Computed values

CHGNet 0.3.0 (machine-learned potential) run on hexagonal AgGa₃PdRhY₃ (space group P-6, hexagonal), uniaxially strained by +1.5% along [11-20] finished: volume per atom = 20.5 A^3/atom